Computed values

RPBE//r²SCAN+rVV10 predicts that the reaction Zr(dmae)3* + F* → Zr vacancy + ZrF(dmae)3(g) (dmae = 2-dimethylaminoethoxide) at a top Zr atom (originally bonded to 6 F; already out on the surface, 6.4 Å from its lattice site) on fluorinated (-111) surface of monoclinic ZrO2 with 18.0 F atoms per nm² (1.33 nm² cell of a rebuilt version of the surface) (remark: not checked against measurements; crowded by its periodic images; includes a rearrangement of the surface; the surface has many rebuilt forms, and lower ones may exist; the surface is metastable, as it has a lower form) has an energy change on desorption of the etch product of -0.11 eV. HSE06-D3(BJ) gives the band of the bend of OH bonded to Hf and Si (one mode per cell) at the reacting site before the step O-HfBr3* + H2S → O-HfBr2(SH)* + HBr (earlier: HfBr4 binds at O-H and loses Br as HBr) on α-cristobalite SiO2(101) with 4.9 single silanols per nm² (1.6 nm² cell) (remark: not checked against measurements) an integrated IR absorption intensity per cell, polarised along the surface normal of 120 km/mol. HSE06 predicts that a Si antisite on the C site complexed with a B atom occupying a C lattice site in 4H-SiC (4H polytype, charge 0, spin 1/2, on the quasi-cubic site of C and the quasi-cubic site of C, about C1 symmetry, nucleus: B with 4 Si at 1.92 to 1.98 Å, part of the defect and with the most spin) has a ¹¹B nuclear quadrupole coupling eQV_zz/h of 1.43 MHz, a nuclear quadrupole coupling asymmetry η of 0.40, a spin density integrated over the atom's Voronoi cell of 0.230 electrons, a N_s↑ − N_s↓ in the atom's PAW sphere of 0.010 electrons and a p-orbital spin population in the atom's PAW sphere of 0.133 electrons. LC-ωPBE-D3(BJ)/SMD//B3LYP-D4 with no outer waters and a literature proton hydration energy predicts that the dissociation of aqueous [Cu(C2H3N3)2(H2O)3]²⁺ into [Cu(C2H2N3)(C2H3N3)(H2O)3]⁺ and H⁺ (ligand, in any protonation state: 1,2,4-triazole) (remark: the same calculation in ωB97M-V/SMD missed its lab check; the method's mean absolute error on like measurements is 4.1 log units) has a −log K_a at 25 °C of 5.6. r2SCAN predicts that the nearest metal to an H on metal at an O vacancy holding one H (charge +1) in amorphous oxide with a metal composition of In:Ga:Zn = 3:1:1 (remark: such values missed their lab check; a learned potential made the glass; some sites include a lasting rearrangement of the glass) has a mean absolute ⁷¹Ga NQCC (C_Q) across 8 sites where that atom is Ga of 17.1 MHz, a ⁷¹Ga nuclear quadrupole coupling constant C_Q (smallest absolute value, 8 sites with Ga in that position) of 6.7 MHz, a greatest absolute value of e²qQ/h (C_Q) for ⁷¹Ga among 8 such sites occupied by gallium of 32.1 MHz, a 1σ spread in the absolute ⁷¹Ga quadrupole coupling constant C_Q across 8 sites where the atom is Ga of 8.1 MHz, a mean absolute quadrupolar coupling constant C_Q (e²qQ/h) of ⁷¹Ga over the 3 sites with 3 O and 1 H neighbours of 17.0 MHz and a mean absolute quadrupolar coupling constant C_Q (e²qQ/h) of ⁷¹Ga over the 5 sites with 4 O and 1 H neighbours of 17.2 MHz. TASK gives N on C's site with added H near the interface of nitrided SiO2 on the polar faces of 4H-SiC (depth 6.4 Å into 4H-SiC measured from interface 1, the (0001) Si face of 4H-SiC facing nitrided SiO2) (remark: one site in one model; its depth differs with its charge; the same calculation in HSE06 missed its lab check) a thermodynamic charge-state transition energy (+2/0) measured from the valence band top of 4H-SiC of 0.82 eV. PBEsol ΔSCF on r²SCAN+rVV10 geometries gives a C atom (bonded to 3 H and C; 0.5 Å above the adsorbate-free surface's top heavy atom) of intact adsorbed AlEt3 on amorphous HfO2 with 6.7 F atoms/nm² (at a coverage of 0.84/nm²) (remark: its lab check passed, but had no case like this; one small patch, and a learned potential made the glass; the surface is metastable, as it has a lower form) an E_B(C 1s) (adsorbate-free surface E_vac = 0, calibrated to one experimental line) of 289.42 eV. TASK on r²SCAN geometries predicts that MgZnO2 (Pmc21) with 12.5% of the Mg sites occupied by Ga (2.6×10²¹ cm⁻³) (ordered alloy, periodic dopants in charge state q = 0, undoped lattice parameters from r2SCAN, w/o SOC) (remark: the same calculation in HSE06 missed its lab check) has a computed energy gap change due to doping, between the band edges of host character of -0.379 eV. RPBE//rev-vdW-DF2 predicts that the reaction SiH2Cl2* → SiH2Cl* + Cl* on Co/Si-terminated CoSi(100) precovered with 1.9 (EtCp) per nm² (lateral cell area: 1.56 nm²) (remark: the barrier may be too high, as the path starts above the reactants' lowest state; the clean surface's value is doubtful; the clean surface's cell may differ in width) has a transition-state energy relative to that on the clean surface, both referenced to the gas phase of 0.31 eV. r2SCAN gives a Ga atom (bonded to 5 O; to 4 O without the defect; 2.63 Å from the defect) at interstitial H (charge -1; as H on metal; nearest metals Ga at 1.7 Å, Ga at 1.8 Å, Ga at 2.6 Å, Ga at 2.9 Å and Ga at 3.2 Å) in Ga2O3 in the amorphous phase (remark: such values missed their lab check; a learned potential made the glass; usually not the lowest form at this charge) a ⁷¹Ga NMR quadrupolar coupling parameter C_Q of 12.9 MHz and an asymmetry parameter of the nuclear quadrupole interaction of 0.83. r²SCAN+rVV10//rev-vdW-DF2 predicts that the reaction Ti(CH2)(CH3)Cp2* → Ti(CH3)Cp2* + CH2* on Si/Ti-terminated C54-TiSi2(131) (axes a < b < c) (remark: this method puts whole depositions too far uphill; an adsorbate's ring lies on the surface, and has nearly left its metal) has a ΔE_r (each adsorbed species calculated separately) of -1.15 eV. r²SCAN with a full core hole gives an O atom (neighbours Zn at 1.91 Å (which has 4 O), In at 2.07 Å (4 O), In at 2.20 Å (5 O); 2.87 Å from the defect) at an O vacancy (charge 0; the missing O was bonded to 3 In; nearest metals In at 1.8 Å, In at 1.9 Å, In at 2.3 Å, Ga at 3.2 Å and Zn at 3.6 Å) in amorphous InGaZnO4 of low density (4.75 g/cm³) (1 eV broadening, energy scale calibrated to ZnO's measured peak) (remark: such values missed their lab check; a learned potential made the glass) an O K-edge XANES onset energy at σ = 0.25 Mb of 530.50 eV, an O K-edge absorption centroid position in the 528–548 eV window of 538.31 eV, a location of the 1st of 4 maxima in the O K-edge absorption cross-section of 531.4 eV, an O K-edge NEXAFS peak energy (2nd peak out of 4) of 534.1 eV, an energy position of peak 3 of 4 in the O K-edge absorption spectrum of 538.6 eV and an E_peak (O K-edge XAS, peak 4 of 4) of 543.2 eV. r2SCAN predicts that one impact of a neutral 15 eV Ar atom on GaN(0001) with 0.75 ML Cl (three per four top-layer Ga atoms) (incident along the surface normal, aim point 0.1 Å from the topmost Ga, trajectory 1.78 Å from one Cl (1.8 Å above the top) and 1.85 Å from another Cl (1.8 Å above the top), T = 0 K) (remark: not checked against measurements; one trajectory, not a mean; too near zero to tell its sign) has a total-energy difference, final state (relaxed slab, departed species at rest) minus initial state (undisturbed slab, free projectile) of -0.02 eV. rev-vdW-DF2 predicts that an ordered monolayer of the thiol C11H22S (R-SH → RS* + ½ H2, R = undec-10-enyl) on pristine TiN(100) (3.74 molecules per square nanometre, with 1 in the computational cell) (remark: this kind of calculation missed its lab check) has a monolayer thickness (top atom of the uncoated surface to top atom of the molecules, excluding H) of 10.9 Å. RPBE//r²SCAN+rVV10 gives the etch step Cl(g) → Cl (on its neighbour Si), with none of the surface's bonds parted (the first reaction of Cl• near the Si-Si back bond of (*Si)2SiF2; once the site has reacted with 1 F2) on mono-F-terminated Si(100)-(2×1) (one F bonded to each dimer atom) (A = 1.18 nm² per surface cell) (remark: r2SCAN+rVV10 missed its lab check on barriers; a barrierless path may exist; a lower path may exist; another bond may react more easily; its electronic state is in doubt; semilocal DFT tends to lower or remove radicals' barriers; the etchant has already bound at the start; the path was followed in a higher electronic state; the saddle covers only part of the step; the saddle may be that of another motion) a reverse activation energy of 0.09 eV. LAK on r²SCAN geometries predicts that an O atom (bonded to 3 Ga at 1.83 to 1.98 Å) in amorphous GaZnO_x (Ga/Zn = 1/1) (undefected host, quenched structure no. 8) (remark: such values missed their lab check; a learned potential made the glass) has a ¹⁷O quadrupole coupling constant (C_Q) of 4.20 MHz. HSE06 predicts that Zn_Hf near the a-HfO2/a-InGaZn4O7 interface (1.7 Å from interface 1 in a-HfO2, coordinated by 7 O) (remark: one site in one model; this method missed its lab check) has an a_iso (17O, atom with the most spin, q = -1) of -49.3 MHz. optB88-vdW//rev-vdW-DF2 gives the conversion of adsorbed H2O to adsorbed OH plus adsorbed hydrogen on Rh(211) covered beforehand by 1.7 hfac per nm² (1.78 nm² cell, hfac: hexafluoroacetylacetonate) (remark: the same calculation in rev-vdW-DF2 missed its lab check on clean surfaces' barriers; the layer has a lower arrangement that the search missed; counts from the reactant's rearranged layer; the search may have missed a lower arrangement of the layer; any barrier to entering the layer is left out) an apparent activation energy relative to the gas-phase reactant of 0.04 eV. ωB97M-V/SMD//B3LYP-D4 gives the aqueous cleavage of the Si-H bond of SiH(NH2)2-H (a cluster model of hydrogen-rich nitride or polysilazane) by water (3 further explicit waters, in pure water, associative path) (remark: this method missed its lab check) a Gibbs energy of the fourth transition state relative to the separated reactants (Si-O forms and 2 H transfers, 25 °C) of 39.7 kJ/mol, a free energy ΔG of the fourth reaction intermediate referenced to infinitely separated reactants (adduct, 25 °C) of -30.9 kJ/mol, a free energy of TS5 (Si-H bond breaking) at 25 °C with respect to the separated reactants of 33.5 kJ/mol, a Gibbs energy of the fifth intermediate relative to the separated reactants (with the bond broken and a new group on the center, 25 °C) of 0.7 kJ/mol, a Gibbs free energy of TS6 relative to the free reactants at 25 °C (H transfer) of 4.0 kJ/mol and a Gibbs free energy of the product complex relative to the separated reactants at 25 °C of -99.3 kJ/mol. HSE06 on r²SCAN geometries gives C_Ge at a Lomer edge dislocation in Ge (space group Fd-3m, cubic) (Burgers vector 1/2⟨110⟩, line along ⟨110⟩, glide plane (001), core structure: 5/7 ring, one defect per 16.1 Å of line) (remark: not checked against measurements; an electronic state is unsure; the crystal between the cell's cores is strongly sheared) an equilibrium charge state q at the dislocation core for E_F = E_VBM + 12% of E_g of 0.00 e and a thermodynamically stable defect charge state in bulk, E_F at 12% of the band gap above the VBM of 0.00 e. detailed balance with unit sticking on r²SCAN+rVV10//rev-vdW-DF2 predicts that adsorbed MoOI3 on Si-terminated Mo5Si3(110) (remark: the same calculation in rev-vdW-DF2 missed its lab check on binding energies) has a log10(k_d/s⁻¹) for desorption at 200 °C of -24.7, a log10(k_d/s⁻¹) for desorption at 300 °C of -16.9 and a log10(k_d/s⁻¹) for desorption at 400 °C of -11.5. BEEF-vdW on rescaled rev-vdW-DF2 geometries predicts that I in place of one Al atom 4.2 Å below the Al/Ru-terminated RuAl(110) surface (remark: the same calculation in rev-vdW-DF2 missed its lab check on pure metals) has an E_f(I_Al) vs. HI(g) − 0.5 H2(g) and solid Al of 3.36 eV. LAK on r²SCAN geometries gives a Ga atom (bonded to 4 O; 3.95 Å from the defect) at an O vacancy (charge 0; the missing O was bonded to 1 In and 2 Ga; nearest metals Ga at 1.3 Å, Ga at 1.4 Å, In at 2.6 Å, Ga at 3.3 Å and In at 3.7 Å) in amorphous InGaO_x (In/Ga = 1/5) (remark: such values missed their lab check; a learned potential made the glass) a ⁷¹Ga NMR quadrupolar coupling parameter C_Q of 24.8 MHz. rev-vdW-DF2 gives Cu in place of one N atom 2.4 Å below the N-terminated ε-TaN(10-11) surface (remark: this method missed its lab check on pure metals) an E_sub(Cu_N), references solid Cu and gaseous NH3 − 3/2 H2 of 5.83 eV and an energy of the impurity at this site relative to the same kind of site 4.8 Å deep (negative means more stable here) of -0.85 eV. HISS gives a Si vacancy defect near the (001) Si/HfO2 interface (8.5 Å into the Si from interface 2, the lower (001) face of Si against HfO2, at a site bonded to 4 Si) (remark: one site in one model; shallow levels aren't counted; a nearby site is lower; a lower state of another sort isn't counted) an equilibrium charge state at E_F = E_VBM of Si of 1 e and a thermodynamically stable charge state for E_F at the Si CBM of -1 e. LC-ωPBE-D3(BJ)/SMD//B3LYP-D4 predicts that aqueous-phase rupture of the Ge–Si linkage in Ge(OH)3-SiH3, a cluster mimicking SiGe, by HF2⁻ in the presence of NH4⁺ (1 M pre-complexed etchant, +3 explicit H2O, associative route) (remark: this method missed its lab check; the change with temperature is unreliable; ωB97M-V's barriers for Ge and SiGe are far above those from measured etch rates) has a per-bond log10 TST rate (rate in s⁻¹) for 1 M preassociated etchant at T = 80 °C of -14.8. HSE06 gives a Tc atom occupying a Si lattice site in beta-Si3N4 (net spin moment: 2 μB for charge -3, 3 μB for charge -4, metastable defect configuration for charge -3) (remark: one charge is never the lowest (negative U); a lower electronic state was found; an unsure charge correction; one vibration describes it poorly; such values missed their lab check) a HR factor, q = -3, starting at the q = -4 geometry of 24, an effective phonon energy at charge -3, -3/-4 configuration coordinate of 51 meV, a HR factor, q = -4, starting at the q = -3 geometry of 20, an effective phonon energy at charge -4, -3/-4 configuration coordinate of 56 meV, a spectral width of the emission at T = 0 K (e⁻ capture, initial q = -3) of 0.45 eV and a free-to-bound emission linewidth at 0 K (hole capture in charge state -4) of 0.45 eV. PBEsol on HSE06 geometries gives an Y atom occupying a La lattice site complexed with an Y atom occupying a La lattice site in hexagonal La2O3 (space group P-3m1, trigonal) (charge -1, spin 1/2, about C1 symmetry, nucleus: O with 1 Y at 2.27 Å and 3 La at 2.33 to 2.46 Å, 4.62 Å from the atom with the most spin) (remark: the defect's images may have set the spin's place) a Fermi contact hyperfine coupling a_iso of ¹⁷O of -0.48 MHz, an anisotropic ¹⁷O hyperfine coupling constant b (A∥ = a + 2b) of -2.47 MHz, an e²qQ/h for ¹⁷O of 0.77 MHz and a spin density integrated over the atom's Voronoi cell of 0.047 electrons. RPBE//r²SCAN+rVV10 gives the reaction PH3(g) → PH2* + H* (dissociative adsorption; PH2 goes to the Ga atom and H to the As atom) at two bonded surface atoms (bare Ga and bare As) on clean GaAs(110), strained by −1.5% in its plane (1.31 nm² cell) (remark: not checked against measurements) a binding energy before reaction (negative if bound) of -0.18 eV and a reaction energy from separated reactants to product of 0.09 eV. r2SCAN predicts that (Ca, Zr) co-doped layered hexagonal GaN with 16.7% Ca and 16.7% Zr on the cation sites, layers held flat (0% biaxial strain relative to the wurtzite phase's (0001) plane, one Ga32Ca8Zr8N48 SQS cell) (remark: not checked against measurements) has an energy difference from the wurtzite film, E − E_film(wurtzite) of 324.9 meV per formula unit. r²SCAN-D4/SMD//B3LYP-D4 with no outer waters predicts that the aqueous conversion of [Bi(H3SiO4)(OH)(H2O)5]⁺ (distorted pentagonal bipyramidal, singlet, ligand bound by 1 O, protonated at O ×3) to [Bi(H3SiO4)(OH)(H2O)3]⁺ (square pyramidal, singlet, ligand bound by 1 O, protonated at O ×3) (balanced by liquid water; ligand, in any protonation state: silicate) (remark: not checked against measurements) has a standard Gibbs free energy change at 25 °C of -13.9 kJ/mol. r2SCAN gives Sn at the Rh(111)/TiN(111) coincidence interface with N-terminated TiN (substitutional at the Rh site under greatest compression, 1.00 nm² per solute, 16:13 supercell matching, rotation 13.9°, in-plane strain in TiN of -0.4% and -0.4%) (remark: not checked against measurements; an idealized interface, with no sites tried inside the TiN) a solute binding energy relative to a substitutional site in bulk Rh, negative if bound of 0.30 eV.